Computed values

Y4In2N [I4/mmm] by r²SCAN+rVV10 -> density ρ 5.66 g cm⁻³, E_hull (compound itself excluded from the hull) 101 meV atom⁻¹, crystal binding energy relative to isolated atoms 4.87 eV/atom, DOS at the Fermi level 0.46 per eV per atom
EuY [P-3m1] by DFT (r2SCAN) -> density ρ 5.43 g cm⁻³, E_hull (compound itself excluded from the hull) 18 meV atom⁻¹, crystal binding energy relative to isolated atoms 3.13 eV/atom, DOS at the Fermi level 0.63 per eV per atom
orthorhombic PtSi [Pnma] by DFT (r2SCAN) -> density ρ 12.29 g cm⁻³, crystal binding energy relative to isolated atoms 5.85 eV/atom, DOS at the Fermi level 0.223 per eV per atom; vs experiment: density = 12.394 g/cm³ (MnP type, X-ray density)
scheelite SrWO4 [I41/a] by DFT (r2SCAN) -> density ρ 6.33 g cm⁻³, E_hull (compound itself excluded from the hull) -118 meV atom⁻¹, crystal binding energy relative to isolated atoms 6.39 eV/atom; vs experiment: density = 6.372 g/cm³ (tetragonal, X-ray)
CuSbS [Pnma] by DFT (r2SCAN) -> density ρ 5.36 g cm⁻³, E_hull (compound itself excluded from the hull) 39 meV atom⁻¹, crystal binding energy relative to isolated atoms 3.33 eV/atom
Sr2FeWO6 [P21/c] by r²SCAN+U -> density ρ 6.69 g cm⁻³, E_hull (compound itself excluded from the hull) -20 meV atom⁻¹
Ag2MoO4 [Fd-3m] by r²SCAN+rVV10 -> density ρ 6.32 g cm⁻³, E_hull (compound itself excluded from the hull) -16 meV atom⁻¹, crystal binding energy relative to isolated atoms 4.70 eV/atom; vs experiment: density = 6.18 g/cm³ (cubic, 298 K)
Zn4Fe4Rh3TiO16 [P-1] by r²SCAN+U -> density ρ 5.99 g cm⁻³, E_hull (compound itself excluded from the hull) 19 meV atom⁻¹
BiScSe [P4/nmm] by DFT (r2SCAN) -> density ρ 7.18 g cm⁻³, E_hull (compound itself excluded from the hull) 124 meV atom⁻¹, crystal binding energy relative to isolated atoms 4.10 eV/atom, DOS at the Fermi level 0.46 per eV per atom
Nd2RhGe3 [Pmm2] by DFT (r2SCAN) -> density ρ 7.68 g cm⁻³, E_hull (compound itself excluded from the hull) 59 meV atom⁻¹, DOS at the Fermi level 0.41 per eV per atom
Zr4AlN2 [Cmcm] by DFT-PBEsol -> density ρ 6.43 g cm⁻³, E_hull (compound itself excluded from the hull) 44 meV atom⁻¹, DOS at the Fermi level 0.38 per eV per atom
AuCu3-type ScIn3 [Pm-3m] by DFT (r2SCAN) -> density ρ 7.14 g cm⁻³, E_hull (compound itself excluded from the hull) -18 meV atom⁻¹, crystal binding energy relative to isolated atoms 3.20 eV/atom, DOS at the Fermi level 0.52 per eV per atom